First-principles data

- diamond(100)-(2×1):H, one H per dimer carbon atom, etch step (*C)2(*CH)CH + H2O(g) → (*C)(*CH)CH(OH) + *CH (H2O breaking the C-C back bond), 1.01 nm² surface cell: r2SCAN+rVV10 r(C–O) (newly formed bond, product) 1.43 Å, r(C–H) (newly formed bond, product) 1.05 Å